Crystal & Symmetry & Case & Method & Work function [eV] \\
\hline
tetragonal Sr$_2$NiPt$_3$Al$_4$(101) & #115 & 2 Sr termination above PtAl & DFT-r2SCAN & 2.15 \\
Heusler Ru2MnSi & Fm-3m & (100) surface, ending in MnSi over 2 Ru & DFT-r2SCAN & 3.09 \\
rhombohedral SrCu$_2$Ga(0001) & #166 & Cu termination above Ga & DFT-r2SCAN & 4.62 \\
tetragonal ScZrAl$_2$(100) & #123 & a half-occupied layer of Al termination above ScZr & DFT-r2SCAN & 4.07 \\
orthorhombic Ta$_2$Ge(100) & #62 & Ta termination above Ta & DFT-r2SCAN & 4.34 \\
Ca2Sb & I4/mmm & (103) surface, ending in half a plane of Ca over Ca and Sb & r2SCAN+rVV10 & 2.15 \\
rhombohedral CaMg$_2$Ag$_2$Sn$_2$(01$\bar{1}$2) & #166 & a half-occupied layer of Ca termination above Ag & DFT-r2SCAN & 3.31 \\
hexagonal YCo$_3$B$_2$(0001) & #191 & 3 Co termination above YB$_2$ & DFT-r2SCAN & 4.58 \\
MnGaGe & P4/nmm & (001) surface, ending in Ga over Ge & DFT-r2SCAN & 4.78 \\
Ir3Se8 & R-3 & (11-20) surface, ending in half a plane of IrSe2 over Se & DFT-r2SCAN & 5.22 \\
cubic Ca$_6$Ag$_{16}$N(110) & #229 & 2 Ca termination above Ag & DFT-r2SCAN & 3.17 \\
hexagonal La$_3$Pd$_2$CuIn$_3$(0001) & #189 & La$_3$Cu termination above Pd$_2$In$_3$ & DFT-r2SCAN & 2.72 \\